Simulation summary

Task: estimate the mBJ result for Sr3HfTiMnO9 (P3m1, #156).
Answer: reciprocal of the direction-averaged inverse hole effective mass 1.379 m_e and max. atomic spin moment ms 2.528 Bohr magnetons

Task: estimate the DFT-r2SCAN result for Y2CuAgSe4 (Pm, #6) (+2.4% biaxial strain in the (001) plane, other dimensions held).
Answer: reciprocal of the direction-averaged inverse hole effective mass 0.596 m_e, strain energy per atom 11.65 meV per atom and mean in-plane stress σ∥ (positive = tensile) 3.056 GPa

Task: estimate the DFT-r2SCAN result for Ta2Pt2AlIn (P-4m2, #115) (remark: doubtful).
Answer: reciprocal of the direction-averaged inverse hole effective mass 0.224 m_e

Task: estimate the HISS result for C32H22Br2O2 (P-1, #2) (at 2 GPa) (remark: doubtful).
Answer: reciprocal of the direction-averaged inverse hole effective mass 0.992 m_e

Task: estimate the rMS-RPBEl result for CsKSe (P4/nmm).
Answer: reciprocal of the direction-averaged inverse hole effective mass 2.253 m_e and median of the optical transition energies 5.553 eV

Task: estimate the DFT-PBEsol result for Sr2BiNbO6 (C2/m).
Answer: reciprocal of the direction-averaged inverse hole effective mass 0.457 m_e

Q: What does r²SCAN+D3(BJ) give for Hf3ZrS8 (R-3m, #166) (+3.6% uniaxial strain along [1-100], other dimensions held)?
A: The reciprocal of the direction-averaged inverse hole effective mass is 0.838 m_e and the tension-positive uniaxial stress is 4.953 GPa.

Q: What does DFT-r2SCAN give for Li2O (Pnma, #62) (+3% biaxial strain in the (100) plane)?
A: The reciprocal of the direction-averaged inverse hole effective mass is 1.577 m_e.

Q: What does PBEsol+D3 give for C4H9N7 (P2_1/m, #11) (remark: doubtful)?
A: The reciprocal of the direction-averaged inverse hole effective mass is 8.328 m_e.

Task: estimate the DFT-r2SCAN result for MgCd3SSe3 (P3m1) (-4.5% biaxial strain in the (0001) plane).
Answer: reciprocal of the direction-averaged inverse hole effective mass 0.365 m_e, strain energy per atom 32.24 meV per atom and mean in-plane stress σ∥ (positive = tensile) -4.198 GPa

Task: estimate the r²SCAN+D4 result for C12H10CuN12 (P-1, #2) (-0.75% biaxial strain in the (001) plane) (remark: doubtful).
Answer: reciprocal of the direction-averaged inverse hole effective mass 3.667 m_e

Q: What does HSE12s give for C7H6N4Te3 (P-1, #2) (remark: doubtful)?
A: The reciprocal of the direction-averaged inverse hole effective mass is 1.650 m_e.

Q: What does r²SCAN+D3(BJ) give for ScO2 (C2/m, #12) (remark: doubtful)?
A: The reciprocal of the direction-averaged inverse hole effective mass is 2.507 m_e.

Task: estimate the TASK result for Si2C3 (C2/m, #12) (+2% uniaxial strain along [100], other dimensions held).
Answer: reciprocal of the direction-averaged inverse hole effective mass 0.387 m_e

Q: What does DFT-PBEsol give for Ag2Al2SeS3 (C2/m, #12)?
A: The reciprocal of the direction-averaged inverse hole effective mass is 0.996 m_e.

Q: What does DFT-PBEsol give for SrH4O2Br2 (C2/m) (remark: doubtful)?
A: The reciprocal of the direction-averaged inverse hole effective mass is 1.902 m_e.